Computed values

Within r2SCAN with HSE06 band edges, P on Ga's site in zinc-blende GaAs in F-43m (remark: unreliable, as a larger cell changes the relaxation energy greatly) is found to have a d_FC (electron capture, initial charge state +2) of 0.23 eV. Within r2SCAN, a Ca–vacancy defect pair (Ca_Al–V_N) in AlN (M_tot = 0 μ_B at q = +2, M_tot = 1 μ_B at q = +1) (remark: such values missed their lab check) is found to have a reorganisation energy λ for q = +2, starting at the q = +1 equilibrium geometry of 1.01 eV, a HR factor, q = +2, starting at the q = +1 geometry of 27, an effective phonon frequency ħΩ for charge state +2 in the +2/+1 configuration coordinate diagram of 32 meV, a reorganisation energy λ for q = +1, starting at the q = +2 equilibrium geometry of 1.18 eV, a HR factor, q = +1, starting at the q = +2 geometry of 29 and an effective phonon frequency ħΩ for charge state +1 in the +2/+1 configuration coordinate diagram of 36 meV. A Bi–Te defect pair (Bi_Si–Te_Si) in Si (M_tot = 1 μ_B at q = +2, M_tot = 0 μ_B at q = +1) was studied in DD-r2SCAN (remark: one charge is never the lowest (negative U); it has rearranged away from the named sites; the pair isn't bound at some charges; such values missed their lab check), where its reorganisation energy λ for q = +2, starting at the q = +1 equilibrium geometry equals 0.39 eV, its HR factor, q = +2, starting at the q = +1 geometry equals 59, its effective phonon frequency ħΩ for charge state +2 in the +2/+1 configuration coordinate diagram equals 7 meV, its reorganisation energy λ for q = +1, starting at the q = +2 equilibrium geometry equals 0.44 eV, its HR factor, q = +1, starting at the q = +2 geometry equals 48 and its effective phonon frequency ħΩ for charge state +1 in the +2/+1 configuration coordinate diagram equals 9 meV. O-site P in β-Ga₂O₃ in C2/m (at the O site with 3 Ga neighbors (average distance 1.91 Å), spin moment 0 μB in the +1 charge state and 1 μB in the 0 charge state, with the +1 charge state in a metastable structure) was studied in DD-r2SCAN (remark: a lower electronic state was found; one charge is never the lowest (negative U); from an extrapolated curve; such values missed their lab check), where its reorganisation energy λ for q = 0, starting at the q = +1 equilibrium geometry equals 2.70 eV. Within HISS, Ti-site Tc in rutile TiO₂ (M_tot = 2 μ_B at q = +1, M_tot = 3 μ_B at q = 0) (remark: depends on the cell's size; such values missed their lab check) is found to have a reorganisation energy λ for q = +1, starting at the q = 0 equilibrium geometry of 0.98 eV, a HR factor, q = +1, starting at the q = 0 geometry of 21, an effective phonon frequency ħΩ for charge state +1 in the +1/0 configuration coordinate diagram of 41 meV, a reorganisation energy λ for q = 0, starting at the q = +1 equilibrium geometry of 1.11 eV, a HR factor, q = 0, starting at the q = +1 geometry of 23 and an effective phonon frequency ħΩ for charge state 0 in the +1/0 configuration coordinate diagram of 41 meV. A Ge–vacancy defect pair (Ge_Al–V_O) in alpha-Al₂O₃ (M_tot = 0 μ_B at q = -1, M_tot = 1 μ_B at q = -2) was studied in HISS (remark: such values missed their lab check), where its reorganisation energy λ for q = -1, starting at the q = -2 equilibrium geometry equals 1.49 eV and its reorganisation energy λ for q = -2, starting at the q = -1 equilibrium geometry equals 2.42 eV. Within HISS, Ge-site Cu in rutile GeO₂ (M_tot = 4 μ_B at q = +1, M_tot = 3 μ_B at q = 0) (remark: such values missed their lab check) is found to have a reorganisation energy λ for q = +1, starting at the q = 0 equilibrium geometry of 1.29 eV, a HR factor, q = +1, starting at the q = 0 geometry of 29, an effective phonon frequency ħΩ for charge state +1 in the +1/0 configuration coordinate diagram of 38 meV, a reorganisation energy λ for q = 0, starting at the q = +1 equilibrium geometry of 1.27 eV, a HR factor, q = 0, starting at the q = +1 geometry of 27 and an effective phonon frequency ħΩ for charge state 0 in the +1/0 configuration coordinate diagram of 41 meV. A S–Li defect pair (S_O–Liᵢ) in alpha-quartz SiO₂ in P3₂21 (M_tot = 1 μ_B at q = 0, M_tot = 0 μ_B at q = -1) was studied in HSE06 (remark: one charge is never the lowest (negative U); such values missed their lab check), where its reorganisation energy λ for q = 0, starting at the q = -1 equilibrium geometry equals 2.13 eV, its HR factor, q = 0, starting at the q = -1 geometry equals 81, its effective phonon frequency ħΩ for charge state 0 in the 0/-1 configuration coordinate diagram equals 23 meV, its reorganisation energy λ for q = -1, starting at the q = 0 equilibrium geometry equals 1.87 eV, its HR factor, q = -1, starting at the q = 0 geometry equals 63 and its effective phonon frequency ħΩ for charge state -1 in the 0/-1 configuration coordinate diagram equals 25 meV.